{"compound": "SrCrCoPdP3", "space_group": "P21/m", "method": "DFT-r2SCAN", "mean atomic volume [Å³ per atom]": 16.5}
{"compound": "Mn3O2(SO4)", "space_group": "R3", "method": "r2SCAN+U", "maximum on-site magnetic moment [Bohr magnetons]": 3.92, "μ_0M_s [T]": 0.00, "lowest energy among non-FM spin configurations, referenced to FM [meV per magnetic atom]": -92}
{"compound": "triclinic Tc6Cu4Sr7O21", "space_group": "P-1", "method": "r2SCAN+U", "computed direct band gap [eV]": 1.26}
{"compound": "NaFeAlH6", "space_group": "F-43m", "system": "(210) surface, no spin", "method": "DFT-r2SCAN", "surface energy [J/m²]": 0.64}
{"compound": "tetragonal Al2RuSi", "space_group": "I-4", "method": "DFT-r2SCAN", "total magnetic moment per atom [μB/atom]": 0.00}
{"compound": "Bi4TeS5", "space_group": "P21/m", "method": "DFT-r2SCAN", "computed bandgap [eV]": 1.37}
{"compound": "monoclinic TaCu3O4", "space_group": "C2/c", "method": "DFT-r2SCAN", "heat of formation [eV/atom]": -1.61}
{"compound": "monoclinic La2PNSe4", "space_group": "P21", "method": "r2SCAN+rVV10", "mean atomic volume [Å³ per atom]": 23.4}